First-principles data

compound; symmetry; system; theory; remark; result
tetragonal ordered Ga0.5Al0.5Sb; P-4m2, #115; Na interstitial, alloy with ordered site occupancies, growth conditions best suited to forming the defect, μ_Na − μ_Na(elemental) = -0.78 eV; r2SCAN+rVV10 with HSE06 band edges; "a lower state may be missing; not checked against measurements"; "formation energy in the +1 charge state with the Fermi level at the valence band maximum 0.23 eV; formation energy ΔE_f with the Fermi level at the center of the bandgap 0.77 eV"
cubic La2O3; Ia-3; S on O's site, in the growth that favours it most, with chemical potentials relative to the elements of -5.02 eV for S and -6.12 eV for O; r2SCAN with HSE06 band edges; "an unsure finite-size correction; not checked against measurements"; "formation energy in the +6 charge state with the Fermi level at the valence band maximum -6.37 eV; formation energy in the +5 charge state with the Fermi level at the valence band maximum -4.21 eV; formation energy in the +4 charge state with the Fermi level at the valence band maximum -3.86 eV"
luzonite Ga0.75Al0.25As; P-43m, #215; Sr substitutional on Al, ordered compound, μ_i set to the pure elements; HSE; "not converged with the cell's size; not checked against measurements"; formation energy in the +1 charge state with the Fermi level at the valence band maximum 1.94 eV
zinc-blende CdTe; F-43m; Ru on Cd's site, in the growth that favours it most, with chemical potentials relative to the elements of 0 eV for Ru and -0.41 eV for Cd; r2SCAN+rVV10 with HSE06 band edges; not checked against measurements; "formation energy in the +2 charge state with the Fermi level at the valence band maximum 1.67 eV; formation energy in the +1 charge state with the Fermi level at the valence band maximum 1.99 eV; formation energy in the 0 charge state with the Fermi level at the valence band maximum 2.70 eV; formation energy in the -1 charge state with the Fermi level at the valence band maximum 3.79 eV; formation energy in the -2 charge state with the Fermi level at the valence band maximum 6.17 eV; formation energy ΔE_f with the Fermi level at the center of the bandgap 2.70 eV"
cubic ordered Ga0.25Al0.75P; P-43m, #215; Cu substitutional on Al, ordered alloy, at the chemical-potential limit that minimizes the defect formation energy, μ_Cu = -0.08 eV and μ_Al = -1.28 eV referenced to the elements; r2SCAN with HSE06 band edges; not checked against measurements; "formation energy in the +1 charge state with the Fermi level at the valence band maximum 1.63 eV; formation energy in the 0 charge state with the Fermi level at the valence band maximum 1.82 eV; formation energy in the -2 charge state with the Fermi level at the valence band maximum 3.99 eV"
AlAs; -; P interstitial, chemical potentials referenced to the elemental phases; HSE; "a lower state may be missing; the guest may have taken a host atom's site; not checked against measurements"; formation energy in the +3 charge state with the Fermi level at the valence band maximum 2.18 eV
zinc-blende ZnS; F-43m; Bi on S's site, in the growth that favours it most, with chemical potentials relative to the elements of 0 eV for Bi and -1.97 eV for S; r2SCAN with HSE06 band edges; "an unsure finite-size correction; not checked against measurements"; "formation energy in the +4 charge state with the Fermi level at the valence band maximum 1.08 eV; formation energy in the +3 charge state with the Fermi level at the valence band maximum 0.68 eV"
monoclinic ordered Ga0.125Al0.875N; Cm, #8; Ir substitutional on Al, ordered alloy, 4b site with 4 N nearest neighbors at an average distance of 1.89 Å, chemical potentials set to those of the pure elements; HSE; "a hybrid suits this metal reservoir poorly; not checked against measurements"; "formation energy in the -2 charge state with the Fermi level at the valence band maximum 15.03 eV; formation energy in the -3 charge state with the Fermi level at the valence band maximum 19.96 eV"
cubic ordered Ga0.875Al0.125As; F-43m, #216; Bi substitutional on As, ordered alloy, 16e, Ga×4 at 2.46 Å on average, optimal growth conditions for the defect, Δμ_Bi = 0 eV, Δμ_As = -0.85 eV (elemental reference); r2SCAN with HSE06 band edges; not checked against measurements; "formation energy in the 0 charge state with the Fermi level at the valence band maximum 0.48 eV; formation energy ΔE_f with the Fermi level at the center of the bandgap 0.48 eV"
monoclinic ordered Sc0.125Al0.875N; Cm, #8; Li interstitial, alloy with ordered site occupancies, growth conditions best suited to forming the defect, μ_Li − μ_Li(elemental) = 0 eV; r2SCAN with HSE06 band edges; "a lower state may be missing; not checked against measurements"; "formation energy in the +1 charge state with the Fermi level at the valence band maximum -2.08 eV; formation energy in the -1 charge state with the Fermi level at the valence band maximum 8.65 eV; formation energy ΔE_f with the Fermi level at the center of the bandgap 0.59 eV"
tetragonal ordered AlSb0.5As0.5; P-4m2, #115; Ca substitutional on Al, ordered alloy, at the chemical-potential limit that minimizes the defect formation energy, μ_Ca = -2.25 eV and μ_Al = -0.48 eV referenced to the elements; r2SCAN+rVV10 with HSE06 band edges; not checked against measurements; "formation energy in the -1 charge state with the Fermi level at the valence band maximum 2.56 eV; formation energy ΔE_f with the Fermi level at the center of the bandgap 1.89 eV"
ZnInGaO4; R3m; Mg on In's site, with the pure elements as reservoirs; HSE; not checked against measurements; formation energy in the +1 charge state with the Fermi level at the valence band maximum -0.14 eV
stibnite S3Sb2; Pnma, #62; Co interstitial, growth conditions chosen to minimise the dopant's formation energy, Co chemical potential -0.69 eV referenced to the element; r2SCAN+rVV10 with HSE06 band edges; "a lower state may be missing; not checked against measurements"; "formation energy in the +3 charge state with the Fermi level at the valence band maximum -0.82 eV; formation energy in the +2 charge state with the Fermi level at the valence band maximum -0.76 eV; formation energy in the +1 charge state with the Fermi level at the valence band maximum 0.13 eV; formation energy in the 0 charge state with the Fermi level at the valence band maximum 1.47 eV; formation energy in the -1 charge state with the Fermi level at the valence band maximum 2.82 eV; formation energy in the -2 charge state with the Fermi level at the valence band maximum 4.24 eV"
ferroelectric LiTaO3; R3c; Nb on Ta's site, in the growth that favours it most, with chemical potentials relative to the elements of -7.72 eV for Nb and -8.46 eV for Ta; r2SCAN with HSE06 band edges; "the defect may not keep this charge in a larger cell; not checked against measurements"; formation energy in the -2 charge state with the Fermi level at the valence band maximum 10.91 eV
MgZnSe2; P-4m2; Mo on Zn's site, an ordered alloy, in the growth that favours it most, with chemical potentials relative to the elements of 0 eV for Mo and -0.53 eV for Zn; r2SCAN+rVV10 with HSE06 band edges; not checked against measurements; "formation energy in the +2 charge state with the Fermi level at the valence band maximum -0.02 eV; formation energy in the +1 charge state with the Fermi level at the valence band maximum 1.03 eV; formation energy in the 0 charge state with the Fermi level at the valence band maximum 2.78 eV; formation energy in the -1 charge state with the Fermi level at the valence band maximum 5.41 eV; formation energy ΔE_f with the Fermi level at the center of the bandgap 2.50 eV"
rhombohedral Bi3SbTe6; R-3m, #166; B substitutional on Te, ordered alloy, 3a site coordinated by 6 Bi at an average distance of 3.26 Å, under the growth conditions most favorable for this defect, Δμ_B = 0 eV and Δμ_Te = -0.22 eV relative to the elemental phases; r2SCAN+rVV10 with HSE06 band edges; not checked against measurements; "formation energy in the +4 charge state with the Fermi level at the valence band maximum 2.81 eV; formation energy in the +3 charge state with the Fermi level at the valence band maximum 3.10 eV; formation energy in the +2 charge state with the Fermi level at the valence band maximum 3.47 eV; formation energy in the +1 charge state with the Fermi level at the valence band maximum 3.75 eV; formation energy in the -3 charge state with the Fermi level at the valence band maximum 4.97 eV; formation energy ΔE_f with the Fermi level at the center of the bandgap 3.92 eV"
cubic ordered In0.25Al0.75As; P-43m, #215; N interstitial, alloy with ordered site occupancies, growth conditions best suited to forming the defect, μ_N − μ_N(elemental) = -2.01 eV; r2SCAN with HSE06 band edges; "a lower state may be missing; not checked against measurements"; "formation energy in the +1 charge state with the Fermi level at the valence band maximum 3.86 eV; formation energy in the 0 charge state with the Fermi level at the valence band maximum 4.01 eV; formation energy in the -1 charge state with the Fermi level at the valence band maximum 5.00 eV; formation energy in the -2 charge state with the Fermi level at the valence band maximum 7.12 eV; formation energy in the -3 charge state with the Fermi level at the valence band maximum 8.53 eV; formation energy ΔE_f with the Fermi level at the center of the bandgap 3.92 eV"
MgZn7Se8; F-43m; interstitial Fe, an ordered alloy, in the growth that favours it most, with chemical potentials relative to the elements of 0 eV for Fe; r2SCAN with HSE06 band edges; "a lower state may be missing; not checked against measurements"; "formation energy in the +2 charge state with the Fermi level at the valence band maximum -0.13 eV; formation energy in the +1 charge state with the Fermi level at the valence band maximum 0.94 eV; formation energy in the 0 charge state with the Fermi level at the valence band maximum 3.38 eV; formation energy ΔE_f with the Fermi level at the center of the bandgap 2.19 eV"
B-O5Ta2; -; Pd substitutional on Ta, chemical potentials referenced to the elemental phases; HSE; "a hybrid suits this metal reservoir poorly; not checked against measurements"; formation energy in the -4 charge state with the Fermi level at the valence band maximum 22.41 eV
orthorhombic Sb2Se3; -; Au substitutional on Sb, Wyckoff position 4c, coordinated by 6 Se at an average distance of 2.95 Å, most favourable growth conditions, Δμ_Au = -0.17 eV and Δμ_Sb = -0.71 eV relative to the elemental phases; r2SCAN+rVV10 with HSE06 band edges; not checked against measurements; "formation energy in the +4 charge state with the Fermi level at the valence band maximum 0.11 eV; formation energy in the +3 charge state with the Fermi level at the valence band maximum 0.57 eV; formation energy in the +2 charge state with the Fermi level at the valence band maximum 0.47 eV; formation energy in the +1 charge state with the Fermi level at the valence band maximum 1.04 eV; formation energy in the 0 charge state with the Fermi level at the valence band maximum 0.70 eV; formation energy in the -1 charge state with the Fermi level at the valence band maximum 1.36 eV"
zircon (O4SiZr); -; Ru interstitial, chemical potentials referenced to the elemental phases; HSE; "a lower state may be missing; an unsure finite-size correction; a hybrid suits this metal reservoir poorly; not checked against measurements"; formation energy in the +5 charge state with the Fermi level at the valence band maximum -4.71 eV
In4AsP3; P-43m; Br on P's site, an ordered alloy, in the growth that favours it most, with chemical potentials relative to the elements of -1.27 eV for Br and -0.5 eV for P; r2SCAN+rVV10 with HSE06 band edges + a hydrogenic model with r2SCAN's band mass; not checked against measurements; "formation energy in the +1 charge state with the Fermi level at the valence band maximum 0.71 eV; formation energy in the 0 charge state with the Fermi level at the valence band maximum 1.85 eV"
rhombohedral perovskite AlLaO3; -; Nb substitutional on Al, under the most favourable growth conditions for the dopant, Δμ_Nb = 0 eV and Δμ_Al = -1.91 eV relative to the elemental phases; r2SCAN with HSE06 band edges; not checked against measurements; "formation energy in the +2 charge state with the Fermi level at the valence band maximum -6.28 eV; formation energy in the +1 charge state with the Fermi level at the valence band maximum -2.26 eV; formation energy in the 0 charge state with the Fermi level at the valence band maximum 2.25 eV; formation energy in the -1 charge state with the Fermi level at the valence band maximum 7.19 eV; formation energy ΔE_f with the Fermi level at the center of the bandgap -0.96 eV"